{"compound": "amorphous InGaZnO4 (cooled at 270 K/ps)", "system": "O atom (neighbours Ga at 1.83 Å (which has 4 O), Ga at 1.87 Å (4 O), In at 2.16 Å (5 O); 2.41 Å from the defect) at an O vacancy (charge +2; the missing O was bonded to 3 In and 1 Ga; nearest metals In at 2.2 Å, In at 2.3 Å, Ga at 2.3 Å, In at 2.7 Å and In at 3.4 Å), 1 eV broadening, energy scale calibrated to ZnO's measured peak", "method": "LAK with a full core hole on r2SCAN geometries", "remark": "not checked against measurements; a learned potential made the glass; the structure isn't a minimum in HSE06", "absolute height of the 1st of 2 peaks in the oxygen K-edge absorption spectrum [Mb]": 1.25, "σ_abs at O K-edge peak 2 of 2 [Mb]": 0.36}
{"compound": "amorphous indium-zinc oxide (1:1 In:Zn)", "system": "mean spectrum of 8 random O atoms, defect-free quenched configuration #4, spectral broadening 1 eV, measured ZnO peak used as the energy calibration standard", "method": "LAK with a full core hole on r2SCAN geometries", "remark": "not checked against measurements; a learned potential made the glass", "absolute height of the 1st of 2 peaks in the oxygen K-edge absorption spectrum [Mb]": 0.87, "σ_abs at O K-edge peak 2 of 2 [Mb]": 0.78}